With DFT-HSE06, we obtain for Os in an interstitial position (Os_i) in diamond cubic Si (space group Fd-3m) (charge +1, spin 1/2, about D2d symmetry, nucleus: Si with 4 Si at 2.35 to 2.36 Å, 4.53 Å from the atom with the most spin, mean of 4 alike) (remark: sensitive to the k-mesh; the isotropic part lacks core polarization) a ²⁹Si HFC Axx (principal value of smallest magnitude) of -20.7 MHz, a middle principal silicon-29 HFC value by magnitude of -21.4 MHz and a ²⁹Si principal hyperfine coupling constant of largest magnitude of -27.6 MHz.